Simulation summary

Calculations on Ga on Si's site near the interface of Si3N4 on the polar faces of Al0.25Ga0.75N (1.9 Å into the amorphous Si3N4 from interface 1, the metal face, (0001), of Al0.25Ga0.75N against Si3N4, at a site bonded to 4 N) with r2SCAN meta-GGA (remark: one site in one model; includes a wider rearrangement of the stack; involves a charge at which the stack's own anions bond to each other; the defect moves or rebonds away from this site; the same calculation in HSE06 missed its lab check) yield a Hubbard U of the defect level, U_eff, with q = 0 as the middle charge state of -0.50 eV.
Calculations on interstitial oxygen near the interface between amorphous HfO2 and the underlying amorphous Al2O3 (d = 1.8 Å from interface 1 into a-HfO2, first shell: 2 Al / 1 O (charge +2), 4 Al (charge -2)) with HSE06 hybrid DFT (remark: one site in one model; the defect moves or rebonds away from this site; not converged with the cell's size; its depth differs with its charge; this method missed its lab check) yield a Hubbard U of the defect level, U_eff, with q = 0 as the middle charge state of 1.75 eV and a Hubbard U of the defect level, U_eff, with q = -1 as the middle charge state of -1.03 eV.